DFT results

Calculations on orthorhombic ordered Ga$_{0.25}$Al$_{0.75}$P$_{0.5}$As$_{0.5}$ (Pmm2) with GGA-PBEsol yield a volume of 21.6 A^3/atom.
With HSE, we obtain for AlTe (Fm-3m) (+0.75% uniaxial strain along [001]) a volume of 24.6 A^3/atom.